DFT results

## 2H-molybdenum(IV) sulfide, Ta(Mo)–H(i), 2H, measured lattice constants, charge state 0, point group C2v
r2SCAN results
average distance between the defect H atom and 2 neighboring Mo atoms: 1.828 angstrom
net integrated spin magnetization: 0 Bohr magnetons